{"compound": "orthorhombic Sc2NiSi", "space_group": "Amm2", "system": "start: r²SCAN", "method": "G₀W₀@r2SCAN", "quasiparticle weight Z at the Fermi level by G0W0 from r2SCAN": 0.66, "narrowing of the bands at the Fermi level by G0W0 from r2SCAN [%]": 1, "occupied bandwidth by G0W0 from r2SCAN [eV]": 5.62}
{"compound": "hexagonal perovskite Ba3NiIr2O9", "system": "start: r²SCAN", "method": "G₀W₀@r2SCAN", "quasiparticle weight Z at the Fermi level by G0W0 from r2SCAN": 0.52, "narrowing of the bands at the Fermi level by G0W0 from r2SCAN [%]": 0.00, "occupied bandwidth by G0W0 from r2SCAN [eV]": 8.13}
{"compound": "Ag3Au2Sn", "space_group": "R32", "system": "start: r²SCAN", "method": "G₀W₀@r2SCAN", "quasiparticle weight Z at the Fermi level by G0W0 from r2SCAN": 0.78, "narrowing of the bands at the Fermi level by G0W0 from r2SCAN [%]": -2, "occupied bandwidth by G0W0 from r2SCAN [eV]": 7.43}
{"compound": "monoclinic HfTa2Te6", "space_group": "C2/m", "system": "start: r²SCAN", "method": "G₀W₀@r2SCAN", "quasiparticle weight Z at the Fermi level by G0W0 from r2SCAN": 0.694, "narrowing of the bands at the Fermi level by G0W0 from r2SCAN [%]": 0.00, "occupied bandwidth by G0W0 from r2SCAN [eV]": 6.19}
{"compound": "Nb4H3Se2S6", "space_group": "P63/mmc", "system": "start: r²SCAN", "method": "G₀W₀@r2SCAN", "quasiparticle weight Z at the Fermi level by G0W0 from r2SCAN": 0.678, "narrowing of the bands at the Fermi level by G0W0 from r2SCAN [%]": -19, "occupied bandwidth by G0W0 from r2SCAN [eV]": 5.67}
{"compound": "gamma-TiCu", "system": "start: r²SCAN", "method": "G₀W₀@r2SCAN", "quasiparticle weight Z at the Fermi level by G0W0 from r2SCAN": 0.66, "narrowing of the bands at the Fermi level by G0W0 from r2SCAN [%]": 1, "occupied bandwidth by G0W0 from r2SCAN [eV]": 8.31}
{"compound": "rhombohedral Li3Sn4Se8", "space_group": "R-3m", "system": "start: r²SCAN", "method": "G₀W₀@r2SCAN", "quasiparticle weight Z at the Fermi level by G0W0 from r2SCAN": 0.676, "narrowing of the bands at the Fermi level by G0W0 from r2SCAN [%]": -6, "occupied bandwidth by G0W0 from r2SCAN [eV]": 5.85}
{"compound": "hexagonal MnNb3S6", "space_group": "P6_322", "system": "start: r²SCAN", "method": "G₀W₀@r2SCAN", "quasiparticle weight Z at the Fermi level by G0W0 from r2SCAN": 0.66, "narrowing of the bands at the Fermi level by G0W0 from r2SCAN [%]": -2, "occupied bandwidth by G0W0 from r2SCAN [eV]": 7.15}